PBEsol ΔSCF on r2SCAN+rVV10 geometries predicts that an Al atom (bonded to 3 Cl, and to Ir of the surface) of intact adsorbed AlCl3 on clean Ir(111) (adsorption density 0.98 nm⁻²) (remark: its lab check passed, but had no case like this; its calibration, in a metal, may not carry over) has a core-level Al 2p3/2 binding energy (from the Fermi level, calibrated to one measured line) of 73.40 eV.
r2SCAN ΔSCF on r2SCAN+rVV10 geometries predicts that a surface Al atom (bonded to 6 Ni and 2 Al, and to 2 F of the adsorbate; 0.3 Å above the adsorbate-free surface's top heavy atom) beside reacted F2 (split into 2 × F (on Al)) on clean NiAl(110) surface (adsorption density 1.08 nm⁻²) (remark: its lab check passed, but had no case like this; its calibration, in a metal, may not carry over; other products may be lower) has a core-level Al 2p3/2 binding energy (from the Fermi level, calibrated to one measured line) of 73.63 eV.
r2SCAN ΔSCF on r2SCAN+rVV10 geometries predicts that a surface Al atom (bonded to 3 O, and to N of the adsorbate; 0.3 Å above the adsorbate-free surface's top heavy atom; one of 3 alike) beside intact adsorbed W(NtBu)2(NMe2)2 on bare α-Al2O3(0001) (coverage 0.73 per nm²) (remark: its lab check passed, but had no case like this; its calibration, in a metal, may not carry over) has a core-level Al 2p3/2 binding energy (from the vacuum level of the adsorbate-free surface, calibrated to one measured line) of 78.18 eV.
RPBE ΔSCF on r2SCAN+rVV10 geometries predicts that a surface Al atom (bonded to 6 Ru and 3 Al, and to O of the adsorbate; 0.1 Å above the adsorbate-free surface's top heavy atom) beside reacted MoOCl4 (split into Cl3MoO (on Al and Ru) and Cl (on Al and Ru)) on clean RuAl(110) surface (adsorption density 1.00 nm⁻²) (remark: its lab check passed, but had no case like this; its calibration, in a metal, may not carry over; other products may be lower) has a core-level Al 2p3/2 binding energy (from the Fermi level, calibrated to one measured line) of 72.25 eV.